Calculated properties

A Vac_O (q = 0) center (site 2 of 2) in Cr2 O8 Sr1 Y1 [No. 119] (36-atom cell, chemical potentials of the pure elements) was studied in HSE06 (remark: doubtful: it includes the strain energy of another functional's geometry), where its defect formation energy equals 2.66 eV.
A Vac_Cu (q = 0) center (site 3 of 3) in As3 Cu4 Ge1 Sr2 [No. 115] (30-atom cell, chemical potentials of the pure elements) was studied in r2SCAN+SOC (remark: doubtful: it includes the strain energy of another functional's geometry), where its defect formation energy equals 0.52 eV.
Within PET-MAD-S 1.6 (machine-learned potential), a Vac_Te (q = 0) center (site 2 of 3) in ordered ZnS0.25Te0.75 [No. 1] (32-atom cell, chemical potentials of the pure elements) is found to have a defect formation energy of 3.37 eV.
Within MACE-MPA-0 (machine-learned potential), a Co_Si (q = 0) center in Co1 Si2 Ti2 [No. 127] (30-atom cell, chemical potentials of the pure elements) is found to have a defect formation energy of 1.73 eV.
A neutral Si-on-Fe antisite in Fe2Co5Si [Pbam] (32-atom cell, from the pure elements) was studied in HSE06 (remark: doubtful: it includes the strain energy of another functional's geometry), where its defect formation energy equals -0.16 eV.
Within LDA, a Vac_Na (q = 0) center (site 2 of 2) in Bi1 Ca1 Na3 Sb2 Sr2 [No. 38] (36-atom cell, chemical potentials of the pure elements) (remark: doubtful: it includes the strain energy of another functional's geometry) is found to have a defect formation energy of 1.63 eV.
A Vac_Ag (q = 0) center in Ag1 In1 Zr6 [No. 200] (32-atom cell, chemical potentials of the pure elements) was studied in PET-OMat-S (machine-learned potential), where its defect formation energy equals 2.55 eV.
A Vac_Sb (q = 0) center (site 1 of 2) in ordered Ca4Sb2.5P0.5 [No. 82] (28-atom cell, chemical potentials of the pure elements) was studied in r2SCAN, where its defect formation energy equals 0.44 eV.
A Vac_Zn (q = 0) center (site 1 of 2) in ordered Mg0.125Cd0.125Zn0.75O [No. 156] (32-atom cell, chemical potentials of the pure elements) was studied in HSE06 (remark: doubtful: it includes the strain energy of another functional's geometry), where its defect formation energy equals 6.75 eV.
A Vac_Si (q = 0) center (next to 1 Mo, 5 Si and 4 W) in ordered W0.75Mo0.25Ge0.5Si1.5 [No. 6] (24-atom cell, chemical potentials of the pure elements) was studied in rev-vdW-DF2 (remark: doubtful: it includes the strain energy of another functional's geometry), where its defect formation energy equals 2.61 eV.
A Vac_Si (q = 0) center (site 5 of 7) in Si7 Sn5 [No. 25] (tin-rich, 24 atoms/cell) was studied in rev-vdW-DF2 (remark: doubtful: it includes the strain energy of another functional's geometry), where its defect formation energy equals 2.03 eV.
An In_i (q = 0) center in Al1 Ga3 In3 Sb7 [No. 8] (42-atom cell, chemical potentials of the pure elements) was studied in r2SCAN (remark: doubtful), where its defect formation energy equals 1.78 eV.
Within AM05, a Vac_Al (q = 0) center in Al3 Co2 Hf3 Rh1 [No. 157] (27-atom cell, chemical potentials of the pure elements) (remark: doubtful: it includes the strain energy of another functional's geometry) is found to have a defect formation energy of 2.64 eV.
Within r2SCAN, a Vac_Pt (q = 0) center in Co2 Ni3 Pt1 [No. 12] (36-atom cell, chemical potentials of the pure elements) (remark: doubtful: it includes the strain energy of another functional's geometry) is found to have a defect formation energy of 1.93 eV.
Within r2SCAN, a Vac_Co (q = 0) center (next to 4 Co and 4 Fe) in Co2 Fe1 [No. 123] (cobalt-rich, 24 atoms/cell) is found to have a defect formation energy of 1.92 eV.
Within PBEsol, a Vac_Te (q = 0) center (site 5 of 5) in ordered Cd0.4Zn0.6Te [No. 8] (30-atom cell, chemical potentials of the pure elements) is found to have a defect formation energy of 2.35 eV.
A Rh_Hf (q = 0) center in B1 Hf3 Ni2 Rh3 [No. 189] (27-atom cell, chemical potentials of the pure elements) was studied in SevenNet-l3i5 (machine-learned potential), where its defect formation energy equals 1.78 eV.
A neutral As vacancy in YbZn2As2 [P-3m1] (30-atom cell, from the pure elements) was studied in MS1 (remark: doubtful: it includes the strain energy of another functional's geometry), where its defect formation energy equals 3.32 eV.
Within r2SCAN, a Vac_Te (q = 0) center in ordered PtSe1.5Te0.5 [No. 10] (24-atom cell, chemical potentials of the pure elements) (remark: doubtful: it includes the strain energy of another functional's geometry) is found to have a defect formation energy of 1.70 eV.
Within rev-vdW-DF2, an Y_Cu (q = 0) center in Cu1 Ni4 P3 Y2 [No. 115] (40-atom cell, chemical potentials of the pure elements) (remark: doubtful: it includes the strain energy of another functional's geometry) is found to have a defect formation energy of 1.16 eV.
A Vac_Sb (q = 0) center (site 1 of 6) in ordered In0.125Ga0.875As0.25Sb0.75 [No. 1] (32-atom cell, chemical potentials of the pure elements) was studied in PBEsol, where its defect formation energy equals 2.54 eV.
Within PBEsol, a B_i (q = 0) center in Ag6 Sn1 Zn6 [No. 12] (26-atom cell, chemical potentials of the pure elements) is found to have a defect formation energy of 2.00 eV.
A N_C (q = 0) center in C1 N2 Nb1 Zr2 [No. 139] (30-atom cell, chemical potentials of the pure elements) was studied in HSE06 (remark: doubtful: it includes the strain energy of another functional's geometry), where its defect formation energy equals -1.02 eV.
A Vac_Ba (q = 0) center in Ba2 I1 P1 [No. 166] (28-atom cell, chemical potentials of the pure elements) was studied in r2SCAN+D4, where its defect formation energy equals 4.95 eV.